Computed values

## isolated Re adatom on Rh(111)
PBEsol results
nearest-neighbour distance to Rh at the preferred adsorption site: 2.28 Å
adatom height at the lowest-energy site, relative to the outermost atom of the clean surface: 1.62 Å
Bader charge at the most stable site: 0.41 e
absolute Hirshfeld spin moment of the adatom at its most stable site: 0.00 Bohr magnetons
E(hcp) − E(fcc): -0.146 eV